First-principles data

| Crystal | Case | Method | Remark | log10 of the net rate per site in s⁻¹ at 150 °C, ignoring competing reactions | log10 of the net rate per site in s⁻¹ at 250 °C, ignoring competing reactions | log10 of the net rate per site in s⁻¹ at 350 °C, ignoring competing reactions |
|---|---|---|---|---|---|---|
| amorphous SiO2 surface with an OH density of 4.1 nm⁻² | reaction O-H* + RuCp2 → O-Ru(C5H5)* + CpH (RuCp2 = bis(cyclopentadienyl)ruthenium) at a full inhibitor layer of trimethoxy(propyl)silane (bound by Si(nPr)(OMe)3 + H* → SiC5H13O2* + CH4O; 2.8 per nm²), supercell area 1.45 nm², p_gas = 10 Pa | transition-state theory on HSE06-D3(BJ)//r2SCAN+rVV10 | not checked against measurements; from a constrained structure, not a true saddle; one patch of a glass that a learned potential made; the final products' energy is unknown; the slab has a lower form; with estimated vibrations | -65.5 | -53.2 | -44.7 |